Simulation summary

According to HSE, monoclinic Ag₂HgGeSe₃Te (Cm) has a calculated maximum bandgap in the neighbourhood of the Fermi energy of 0.422 eV and a calculated energy of the lowest unoccupied state relative to the highest occupied state of 0.422 eV. At the HSE level, Se substituting for O (next to 3 Nb) in R-Nb2O5 (C2/m) (1 in 30) shows a calculated maximum bandgap in the neighbourhood of the Fermi energy of 2.929 eV and a calculated energy of the lowest unoccupied state relative to the highest occupied state of 2.929 eV. Experimentally, Nb2O5 (phase not stated) has a band gap of 3.4 eV (n-type). According to GGA-PBEsol, tetragonal ZnGa₂SiAs₄ (I4̄2m) has a calculated maximum bandgap in the neighbourhood of the Fermi energy of 0.772 eV and a calculated energy of the lowest unoccupied state relative to the highest occupied state of 0.772 eV. At the HSE level, Pb substituting for In (site 1 of 2) in bixbyite In₂O₃ (Ia3̄) (1 in 16) shows a calculated maximum bandgap in the neighbourhood of the Fermi energy of 1.890 eV and a calculated energy of the lowest unoccupied state relative to the highest occupied state of 0.000 eV. Measurements on In2O3 (Ia-3) find an optical gap of 3.75 eV (undoped). According to HSE, N substituting for O (site 1 of 4) in K3V5O14 (P31m) (1 in 28) (remark: doubtful) has a calculated maximum bandgap in the neighbourhood of the Fermi energy of 1.662 eV. According to r²SCAN, cubic TiRuFeGe (F4̄3m) has a calculated maximum bandgap in the neighbourhood of the Fermi energy of 0.403 eV and a calculated energy of the lowest unoccupied state relative to the highest occupied state of 0.403 eV. At the GAM level, a neutral Te-on-Zn antisite (site 3 of 3) in CdZn3S2Te2 (Pm) (32-atom cell) shows a calculated maximum bandgap in the neighbourhood of the Fermi energy of 0.603 eV and a calculated energy of the lowest unoccupied state relative to the highest occupied state of 0.603 eV. According to HSE, cubic AgBC₄N₄ (P4̄3m) has a calculated maximum bandgap in the neighbourhood of the Fermi energy of 5.990 eV and a calculated energy of the lowest unoccupied state relative to the highest occupied state of 5.990 eV. At the r²SCAN level, Au substituting for Ti in ilmenite-type NiTiO₃ (1 in 8) shows a calculated maximum bandgap in the neighbourhood of the Fermi energy of 0.697 eV and a calculated energy of the lowest unoccupied state relative to the highest occupied state of 0.000 eV. According to HSE, a neutral Se vacancy (site 1 of 4) in Sn3Ge5Se5Te3 (Cm) (32-atom cell) has a calculated maximum bandgap in the neighbourhood of the Fermi energy of 0.706 eV and a calculated energy of the lowest unoccupied state relative to the highest occupied state of 0.706 eV. At the HSE level, cubic CaSiO3 perovskite (Pm-3m) shows a calculated maximum bandgap in the neighbourhood of the Fermi energy of 5.816 eV and a calculated energy of the lowest unoccupied state relative to the highest occupied state of 5.816 eV. At the optB88-vdW level, rhombohedral Sc₂Zn₃O₆ (R3m) shows a calculated maximum bandgap in the neighbourhood of the Fermi energy of 2.113 eV and a calculated energy of the lowest unoccupied state relative to the highest occupied state of 2.113 eV.